We ran r²SCAN-L on CoPd [#51] and found that its electronic density of states near the Fermi level (within about 0.4 eV) is 1.040 states/eV per atom, its near-E_F spin polarization is -75.11 % and its maximum site-projected spin moment is 1.981 μB. In the lab, CoPd (phase not stated) shows an ordered moment of 2 μB (for Co, neutron diffraction).